When a hafnium-for-terbium substitution in TbAuCu4 (F-43m) (1 out of 4) is calculated with GGA-PBE, the density of states within about 0.4 eV of the Fermi energy is 1.062 states/eV per atom, the spin polarization P close to the Fermi level is -55.94 %, the total magnetization of the cell is 17.78 μB and the largest atomic spin magnetic moment is 5.775 μB.
We ran GGA-PBEsol on HfCoNiSi2 (I-4m2) and found that its cell parameter a is 3.688 Å and its unit-cell edge length c is 9.638 Å.
We ran GGA-PBEsol on Ru2CoPtAl4 (P4/mmm) and found that its mean atomic volume is 13 Å^3/atom.
When neutral zinc on the copper site in CuZnS2 (P-4m2) (32-atom supercell) is calculated with LDA, the density of states within about 0.4 eV of the Fermi energy is 0.512 states/eV per atom.
We ran GGA-PBE on GePb2 (100) (I-4m2) (t_film = 7.0 Å) and found that its electron work function is 4.0 eV.
We ran SevenNet-0+D3(BJ) (machine-learned potential) on CdZnP2S6 (C2) and found that its mean atomic volume is 20 Å^3/atom.
When CdZnSiO4 (I2_12_12_1) is calculated with GGA-PBEsol, the cell parameter a is 6.713 Å, the lattice parameter b is 7.038 Å and the unit-cell edge length c is 7.424 Å.
When MoCo3 (Pm-3m) is calculated with GGA-PBE, the density of states within about 0.2 eV of the Fermi energy is 0.760 states/eV per atom, the ⟨vF⟩ is 2.512 10⁵ m/s, the spin polarization P close to the Fermi level is -8.56 % and the largest atomic spin magnetic moment is 0.292 μB.
We ran GGA-PBEsol on CoPtCu (P3m1) and found that its density of states within about 0.4 eV of the Fermi energy is 0.974 states/eV per atom, its spin polarization P close to the Fermi level is -62.42 %, its GH is 96.95 GPa, its E_VRH is 253.9 GPa, its elastic constant C11 is 406.1 GPa and its elastic constant C12 is 158.3 GPa.
When Ge substituting for Bi in skippenite (Bi2Se2Te) (R-3m) (1 in 14) is calculated with PBE+D3(BJ), the cell parameter a is 4.203 Å, the unit-cell edge length c is 29.05 Å, the doped-site bond distance d_avg, averaged over the 6 nearest neighbours is 2.898 Å and the ΔV/V (per-atom volumes) is -1.644 %.
When a two-dimensional (2D) nanosheet of WMoS4 (C2/m) (2-layer) is calculated with GGA-PBE, the electron affinity (EA) is 4.1 eV.
We ran vdW-DF-cx on a sheet of WMoVS6 (Cm) (1 layer) and found that its cleaving energy is 0.5 J m⁻².
We ran GGA-PBE on a boron-for-carbon substitution in zinc-blende titanium carbide (F-43m) (1 out of 16) and found that its calculated HOMO-LUMO gap is 0.000 eV.
When BaSrZrSnO6 (F-43m) is calculated with GGA-PBE, the formation energy per atom is -2.7 eV atom⁻¹.
When a (110)-oriented slab of indium phosphide (≈8-Å-thick layer) is calculated with GGA-PBEsol, the calculated bandgap energy is 1.2 eV.
When orthorhombic zinc monoantimonide (010) (t_film = 7.8 Å) is calculated with GGA-PBE, the VBM depth below vacuum is 4.5 eV.